Simulation summary

| Formula | Symmetry | Case | Functional | Remark | Formation energy [eV per atom] | experiment |
|---|---|---|---|---|---|---|
| NbRh2 | P63/mmc | - | BEEF-vdW | doubtful: it includes the strain energy of another functional's geometry | -0.17 | - |
| Ta3NbC5 | #8 | - | MACE-MPA-0 (machine-learned potential) | - | -0.19 | - |
| MoPt3Se8 | C2/m | - | rev-vdW-DF2 | - | -0.32 | - |
| Co6NbSi4 | #187 | - | DFT-PBEsol | - | -0.59 | - |
| TaNb2Cr2N5 | #44 | - | DFT-HSE06 | doubtful: it includes the strain energy of another functional's geometry | -0.87 | - |
| Sr2In2O2S3 | #12 | - | DFT (LDA) | doubtful: it includes the strain energy of another functional's geometry | -1.90 | - |
| Ga4N3P | #8 | - | RPA@r2SCAN | - | -0.38 | - |
| W2MoSe3STe2 | #1 | P1 order with 38% unlike pairs | DFT (LDA) | doubtful: it includes the strain energy of another functional's geometry | -0.48 | - |
| B4 MgS | - | started as wurtzite | DFT-HSE06 | doubtful: it includes the strain energy of another functional's geometry | -1.56 | MgS (Fm-3m): formation enthalpy = -347 kJ/mol, or -1.8 eV/atom (298 K) |
| AgAlTe2 | #122 | - | PBEsol+D3(BJ) | - | -0.20 | - |
| TaNbBiO7F | #38 | - | TPSS | doubtful: it includes the strain energy of another functional's geometry | -2.13 | - |
| Zn2Pb5S5Se2 | #8 | - | WC | doubtful: it includes the strain energy of another functional's geometry | -0.52 | - |